DFT results

crystal	space group	theory	average distance from the Zn site to its 2 nearest neighbors [Å]
monoclinic O2 Sn1 Zn1	C2/m	rev-vdW-DF2	2.024
Zn3Bi2S2Cl8	C2/m	PBE+D3(BJ)	2.274